HSE06 hybrid DFT run on polar orthorhombic (Pca21) HfO2 with Sc on 12.5% of the cation sites and Mo on 6.25% of the cation sites, stress-free, one quasi-random Hf26Sc4Mo2O64 cell finished: mean static dielectric constant at fixed strain = 22.9, static dielectric constant along the long a axis at fixed strain = 18.6, strain-clamped static dielectric constant εbb = 25.1, static dielectric tensor component ε33 at fixed strain, with 3 along the polar axis c = 25.1
HSE06 ΔSCF on r2SCAN+rVV10 geometries run on aminated monoclinic HfO2(001), with 3.8 bridging NH2 and 3.8 bridging OH per nm², O atom (bonded to H and C; donating an H bond to O) of intact adsorbed HCOOH, coverage 0.95 per nm² (remark: its lab check passed, but had no case like this; the surface is metastable, as it has a lower form; at best metastable, as a reacted form is lower) finished: binding energy Eb of the oxygen 1s level with respect to the vacuum level of the surface without adsorbates (calibrated to one measured line) = 538.82 eV, O 1s binding energy shift relative to the substrate peak = 4.12 eV
r2SCAN on HSE06 geometries run on ordered Hf₀.₅Zr₀.₅O₂ in Pc, no. 7, substitutional Si impurity at the Hf site next to a substitutional N impurity at the O site, polar orthorhombic phase, Hf and Zr in alternate (001) planes, charge +2, spin 1/2, on the O site with 2 Hf and 2 Zr at a mean 2.19 Å, about C1 symmetry, nucleus: O with 1 Si at 1.64 Å, 1 Hf at 2.16 Å and 1 Zr at 2.41 Å, 2.54 Å from the atom with the most spin finished: quadrupolar coupling constant χ of oxygen-17 = -3.73 MHz, local spin population from Voronoi analysis = 0.018 electrons
r2SCAN+rVV10 run on shorted thin-film capacitor of wurtzite-structured Al₀.₈₆B₀.₁₄N(0001) with Ta-terminated TaN(111) as top and bottom electrodes, 8 cation planes, ordered alloy with zigzag chains of the minority cation, rock-salt TaN strained to the film, single domain, planes counted from the interface the polarization points away from (remark: not checked against measurements; an interface reacted) finished: DOS at the Fermi level in cation layer 1 = 0.0079 per eV per cation, DOS at the Fermi level in cation layer 2 = 0.00070 per eV per cation, DOS at the Fermi level in cation layer 3 = 7.6e-05 per eV per cation, DOS at the Fermi level in cation layer 4 = 1.3e-05 per eV per cation, DOS at the Fermi level in cation layer 5 = 4.6e-05 per eV per cation, DOS at the Fermi level in cation layer 6 = 0.00030 per eV per cation
r2SCAN meta-GGA run on added Al atom in a-Ru₅₀Ti₅₀, atom relaxed after insertion at the largest voids, unweighted mean over sites (remark: not checked against measurements; a learned potential made the glass) finished: solution energy referenced to bulk Al = -0.61 eV, solution energy at the easiest hop's saddle against bulk Al = 0.73 eV
binary-encounter-Bethe (BEB) theory on G0W0 levels//ωB97X-D3(BJ) run on gaseous Sn(dmae)2, name: bis(2-dimethylaminoethoxo)tin (remark: not checked against measurements) finished: total ionisation cross section σ_ion for 50 eV electrons = 35.1 Å², total ionisation cross section σ_ion for 70 eV electrons = 37.0 Å², total ionisation cross section σ_ion for 100 eV electrons = 36.0 Å², total ionisation cross section σ_ion for 200 eV electrons = 28.5 Å², total ionisation cross section σ_ion for 500 eV electrons = 16.7 Å², total ionisation cross section σ_ion for 1000 eV electrons = 10.1 Å²
r2SCAN+rVV10 on rescaled rev-vdW-DF2 geometries run on F migration toward the Co/Si-terminated (100) face of CoSi from just beneath it, 4 F* per cell, areal density 5.1 nm⁻², weakest-binding F emerging from its minimum-energy site ≤ 2.15 Å deep to its minimum-energy surface site, other F* staying adsorbed (remark: not checked against measurements; the slab may have a lower magnetic state; the saddle leads to a state with another adatom moved) finished: effective barrier for the overall process, ZPE not included = 0.08 eV
BEEF-vdW + harmonic transition-state theory on rescaled rev-vdW-DF2 geometries and vibrations run on near-surface N diffusion into the Al-terminated NiAl(100) slab, nitrogen coverage 1.5 nm⁻², from the most favorable site on the surface to the most favorable one at most 2.15 Å beneath it (remark: not checked against measurements) finished: log₁₀ rate constant (s⁻¹) at 200 °C = -12.8, log₁₀ rate constant (s⁻¹) at 300 °C = -8.3, log₁₀ rate constant (s⁻¹) at 400 °C = -5.2
HSE06-D3(BJ) run on bare AlN(10-10), band of the C-H stretch of CH3 bonded to N (the 6th highest in wavenumber of 6 such; one mode per cell) at the reacting site after the step Hf(NMe2)4 → Hf(NMe2)3* + NMe2*, 0.9 nm² cell (remark: the product may have lower forms) finished: ν̃_harm = 2639 cm⁻¹
HSE06-D3(BJ)//r2SCAN+rVV10 run on clean Si(001)-(2×1) under −3.0% biaxial strain, reaction Bi (adatom) + Si (top layer) → Bi (top layer) + Si (adatom) (incorporation of an adatom), 2.22 nm² supercell (remark: not checked against measurements) finished: incorporation energy, with negative values meaning that incorporation is favored = -0.25 eV
HSE06 hybrid DFT run on an O vacancy with added H near the interface of orthorhombic HfO2(100) on amorphous SiO2, 0.7 Å into the orthorhombic HfO2 from interface 1 (remark: one site in one model; this method missed its lab check) finished: one third of the trace of the 177Hf hyperfine tensor A, atom with the most spin, charge state 0 = -7.3 MHz
TASK on r2SCAN geometries run on BP (F-43m) with a substitutional magnesium concentration of 1.3×10²¹ cm⁻³ (3.12% of the boron sublattice), periodic charge-neutral doping, pristine r2SCAN lattice constants, SOC not included (remark: not checked against measurements) finished: doping-induced shift of the lowest level of the split conduction band edge = 0.086 eV, unfolding weight of the lowest-energy CBM sublevel = 81 %, conduction band edge shift ΔEc on doping (second-lowest split level) = 0.264 eV, fraction of conduction-band-edge spectral weight in the second lowest of the split levels = 12 %
r2SCAN on HSE06 geometries run on magnesia, substitutional B impurity at the Mg site next to a substitutional B impurity at the Mg site, q = +1, S = 1/2, approximately C2 symmetry (remark: this charge is never the stable one) finished: total net spin on boron atoms = 0.59 electrons, total net spin on magnesium atoms = 0.03 electrons, total net spin on oxygen atoms = 0.38 electrons
transition-state theory with Eckart tunneling on PBE0-D3(BJ)//ωB97X-D3(BJ) run on protonolysis reaction Al(CH₃)₃(g) + HBr(g) → Al(CH₃)₂Br(g) + CH₄(g) (remark: the same calculation in ωB97M-V missed its lab check on rates; overstated, as the saddle lies below the reactants) finished: common logarithm of the high-pressure limiting rate coefficient in cm³ molecule⁻¹ s⁻¹ at 100 °C = -11.3, common logarithm of the high-pressure limiting rate coefficient in cm³ molecule⁻¹ s⁻¹ at 200 °C = -11.6, common logarithm of the high-pressure limiting rate coefficient in cm³ molecule⁻¹ s⁻¹ at 300 °C = -11.8, common logarithm of the high-pressure limiting rate coefficient in cm³ molecule⁻¹ s⁻¹ at 400 °C = -11.9
HSE06 ΔSCF on r2SCAN+rVV10 geometries run on hydroxylated anatase TiO₂(001) slab with 4.7 terminally bound OH per nm² of surface, F atom (in F2HOTi; bonded to Ti; accepting an H bond from O; one of 2 alike) of the adsorbed product of the step O-TiF3* + H2O → O-TiF2(OH)* + HF (earlier: TiF4 binds at O-H and loses F as HF), surface coverage 0.78 nm⁻² (remark: not checked against measurements; the real surface's full reconstruction is left out; the product may have lower forms) finished: F 1s binding energy minus that of F bonded to Ti in gaseous TiF₄ = -2.83 eV
HSE06 on r2SCAN geometries run on amorphous indium gallium oxide with an atomic In:Ga ratio of 1:5, O atom (bonded to 2 In and 1 Ga; 3.79 Å from the defect) at an O vacancy (charge +2; the missing O was bonded to 3 Ga; nearest metals Ga at 2.2 Å, Ga at 2.6 Å, Ga at 2.9 Å, Ga at 3.1 Å and Ga at 3.1 Å) (remark: such values missed their lab check; a learned potential made the glass) finished: electric quadrupole coupling constant C_Q of the O-17 nucleus = 4.81 MHz
rev-vdW-DF2 with spin-orbit coupling run on bilayer of GaSe-type GaInS2 (S-In-Ga-S from the bottom) on SnSe2 in AbC BaaB stacking, stacking listed bottom to top, anions in uppercase, layers strained to a common in-plane lattice constant (remark: not checked against measurements) finished: VBM at Γ relative to the vacuum level above = -5.714 eV, VBM weight on layer 1 from the bottom = 100 %, VBM weight on layer 2 from the bottom = 0.00 %, EC(M) − E_vac,top = -5.190 eV, fraction of the CBM probability density in layer 1 from the bottom = 97 %, fraction of the CBM probability density in layer 2 from the bottom = 3 %
rev-vdW-DF2//r2SCAN+rVV10 run on otherwise clean InP(111)A with the 2×2 reconstruction, reaction C(CH3)3* → H* + CH2C(CH3)2(g) (β-hydride elimination; the group's β H atom goes to the In atom that bore the alkyl) at two bonded surface atoms (In-C(CH3)3 and bare P), 1.80 nm² supercell (remark: not checked against measurements; the saddle covers only part of the step) finished: energy barrier from a local minimum to a saddle point, largest along the path = 1.28 eV
r2SCAN meta-GGA run on silicon vacancy close to the Si(001)/HfO₂ interface, 3.0 Å into the Si from interface 2, the lower (001) face of Si against HfO2, at a site bonded to 4 Si, Fermi level at the VBM of Si, against Si (remark: one site in one model; not checked against measurements) finished: formation energy, charge state -1 = 4.14 eV, formation energy, charge state -2 = 5.17 eV
ωB97M-V//r2SCAN+rVV10 run on BCl3 adsorbed on α-cristobalite SiO2(101) with 4.9 Cl per nm², coverage 0.61 per nm², intact (remark: not checked against measurements) finished: ΔE_ads (negative means binding) = -0.35 eV
HSE06 hybrid DFT run on sapphire (aluminum oxide), substitutional Ge impurity at the Al site next to a substitutional F impurity at the O site, charge -1, spin 1/2, about C1 symmetry, nucleus: O with 3 Al at 1.77 to 1.87 Å, 2.72 Å from the atom with the most spin (remark: this charge is never the stable one) finished: ¹⁷O hyperfine coupling (Axx + Ayy + Azz)/3 = -40.8 MHz, uniaxial hyperfine constant b of the oxygen-17 nucleus (A∥ = a + 2b) = -5.10 MHz, quadrupolar coupling constant χ of oxygen-17 = 3.46 MHz, η = 0.62, local spin population from Voronoi analysis = 0.046 electrons, s-orbital spin population in the atom's PAW sphere = 0.004 electrons
r2SCAN+rVV10 run on bare Rh(111), band of the skeletal bend at CH bonded to two C and Rh (mixed with the skeletal bend at Rh bonded to two C and 9 Rh; bend of CH bonded to two C and Rh; the highest in wavenumber of 3 such; one mode per cell) at the reacting site after the step RuCp2 → Ru(C5H5)* + C5H5*, 1.0 nm² cell (remark: not checked against measurements; the product may have lower forms) finished: IR intensity per cell from the dynamic dipole normal to the surface = 0.0 km/mol
r2SCAN with semicore states run on amorphous InGaZnO4 (cooled at 3 K/ps), Ga atom (bonded to 4 O at 1.82 to 1.86 Å) (the 3rd highest in coupling of 3 such), defect-free, quenched sample 6 (remark: such values missed their lab check; a learned potential made the glass) finished: ⁷¹Ga QCC (C_Q) = -9.1 MHz
B3LYP-D4/C-PCM run on fourth intermediate in the aqueous cleavage of the Si-N bond of Si(NH2)F2-NHSiH3 (a cluster model of silicon nitride) by H3PO4 with H3O⁺, 3 further explicit waters, etchant at 1 mol/L, its parts already together, associative path; at this point: adduct finished: distance between the central Si and the leaving N = 1.945 Å